Within r2SCAN+rVV10, a C atom (in CH3O; bonded to 3 H and O) of reacted SiMe3(OMe) (split into C3H9Si (on Si and Ti) and CH3O (on Ti)) on bare, unpassivated (001) surface of the C54 polymorph of TiSi2 (coverage 0.64 per nm²) (remark: the thin slab distorts; the surface is metastable, as it has a lower form; other products may be lower) is found to have a bond length C-H of 1.10 Å, a bond length C-O of 1.39 Å and a height above the adsorbate-free surface's top heavy atom of 3.1 Å.
Within r2SCAN+rVV10, a C atom (bonded to 3 H and N; one of 2 alike) of intact adsorbed HNMe2 on fluorinated monoclinic HfO2(001), with 7.6 bridging F per nm² (coverage 0.95 per nm²) (remark: one of several forms of this termination; the surface is metastable, as it has a lower form) is found to have a bond length C-H of 1.09 Å, a bond length C-N of 1.47 Å and a height above the adsorbate-free surface's top heavy atom of 1.7 Å.
A C atom (in a molecule with no bond to the surface; bonded to 2 H and 2 C; one of 2 alike) of intact adsorbed BuPO3H2 on TMS-functionalized α-cristobalite SiO2(101) with 2.4 O-TMS and 2.4 OH per nm² (coverage 0.61 per nm²) was studied in r2SCAN+rVV10 (remark: one of several forms of this termination), where its bond length C-H equals 1.10 Å, its bond length C-C equals 1.52 Å and its height above the adsorbate-free surface's top heavy atom equals 2.4 Å.
Within r2SCAN+rVV10, a C atom (bonded to H, O and C, and to O of the surface) of intact adsorbed butanal on surface-hydroxylated m-ZrO2(-111) (4.5 OH_br/nm²) (coverage 0.75 per nm²) (remark: a bond of the surface opens) is found to have a bond length C-H of 1.10 Å, a bond length C-O of 1.36 Å, a bond length C-C of 1.52 Å, a bond length C-O (to the surface) of 1.49 Å and a height above the adsorbate-free surface's top heavy atom of 1.3 Å.